Simulation summary

Crystal & Space group & Case & Theory & Remark & Electron affinity [eV] \\
\hline
LiGaS$_2$ (lithium gallium disulfide) & I$\bar{4}$2d, #122 & (110) facet, 10.0 Å slab & WC & - & 3.7 \\
PbSnS2 & R-3m & (10-10) surface, 7.1 Å film & HSE06@PBE & - & 4.0 \\
ilmenite magnesium metastannate & - & (11$\bar{2}$0) facet, 5.3 Å slab & HSE06 & - & 4.4 \\
BiSbSeTe$_2$ & - & neutral vacancy on the Te sublattice (VTe) (next to 2 Bi and 1 Sb) in a sheet, 20 atoms per supercell & PBE & doubtful & 4.3 \\
ZrPtS2Se2 & Pm & sheet, 1 layer & LDA & doubtful & 4.9 \\
B$_3$As$_2$Sb & Imm2, #44 & (100) facet, 3.5 Å slab & LDA & - & 4.4 \\
InGaS2 & Pmn21 & (100) surface, 5.7 Å film & HSE06@PBE & - & 4.6 \\
Li3LaBi2 & - & (10-10) film, about 12 Å thick, with Ag for the outermost Li & HSE06 & doubtful: the step to a band edge, which was taken from another method's bands, may not hold here & 4.3 \\